Calculations on the reaction Ti(CH3CH(CH3)O)(CH3C(CH3)O)* → Ti(CH3CH(CH3)O)* + CH3C(CH3)O* on Si/Ti-terminated Ti5Si3(0001) with rev-vdW-DF2 (remark: the saddle has no imaginary mode on a rigid slab; the program warned about an electronic state) yield a Ti-O distance in the transition state (breaking bond) of 2.85 Å, a net Bader charge on the adsorbate in the transition state of -0.61 e and a zero-point correction to the forward barrier of -0.01 eV.